Computed values

Task: estimate the r²SCAN result for SmPt4In [F-43m].
Answer: volume 18.5 Å³/atom